r²SCAN+rVV10 predicts that Pd1 Rb2 S6 in P4_2/m (gap: HSE06, wavelength: 589, thickness: 500) has a calculated Kane energy at the minimum direct band gap of 0.01 eV.

GGA-PBE predicts that Hf2MnCo3 in R-3m has an enthalpy of formation of -0.35 eV atom⁻¹.

r²SCAN+rVV10 gives Cs2AgSbI6 (caesium silver antimony iodide) in P-3m1 a calculated bandgap of 2.09 eV.

r²SCAN+rVV10 gives RbInTe2 in I-4m2 an atomic volume of 37.4 Å³/atom.

r²SCAN predicts that Fe1 Mn4 Sb4 in Imm2 has a crystallographic density D_x of 7.09 g/cm3, an E_coh per atom of 3.20 eV atom⁻¹ and a D(E_F) of 0.455 per eV per atom.

r²SCAN+rVV10 predicts that Rb2PbCl6 (rubidium hexachloroplumbate(IV)) in Fm-3m has a crystallographic density D_x of 3.78 g/cm3, a signed distance to the hull of all other phases (positive above) of -46 meV/atom and an E_coh per atom of 3.04 eV atom⁻¹.

r²SCANh predicts that Be1 N2 Ti1 in Pnma has an atomic volume of 8.8 Å³/atom.

GGA-PBE gives B4 Ru4 Y1 in P4_2/n a crystallographic density D_x of 7.97 g/cm3, a signed distance to the hull of all other phases (positive above) of 17 meV/atom, an E_coh per atom of 6.72 eV atom⁻¹ and a D(E_F) of 0.84 per eV per atom.